Simulation summary

PBEsol run on wurtzite AlN with substitutional Hf (8.33% of cations) and substitutional C (8.33% of anions), cell and ions relaxed to zero stress, one Al44Hf4C4N44 SQS cell, single ferroelectric domain (remark: not checked against measurements) finished: C11 = 351 GPa, C12 = 149 GPa, C13 = 109 GPa, C33 = 313 GPa, C44 = 113 GPa
r2SCAN on HSE06 geometries run on alpha-quartz SiO2, aluminum-aluminum pair (Al_Si–Al_Si), charge -1, spin 1/2, about C1 symmetry, nucleus: Si with 4 O at 1.58 to 1.63 Å, 3.59 Å from the atom with the most spin finished: spin density integrated over the atom's Voronoi cell = 0.000 electrons
HSE06 on r2SCAN+rVV10 geometries run on La in place of Zr at the 180° domain wall on (010) in polar orthorhombic (Pca21) ZrO2, with the tetragonal pattern reversed and the polar layers in register, which is locally Pbca, charge -1, defect at (0, 0, 0) of the non-polar parent's cell, one defect per 54 Å² of wall (remark: not checked against measurements; uncorrected for its images' field, which can attract the wall) finished: defect–domain-wall binding energy (positive = attractive) = 0.083 eV, absolute energy difference between the two domains = 0.002 eV
LDA run on non-polar orthorhombic (Pbcn) HfO2 with uncompensated vacancies on 1.56% of the O sites, no external stress, supercell composition Hf32O63 (remark: not checked against measurements) finished: theoretical band-gap energy (counting any defect levels) = 1.72 eV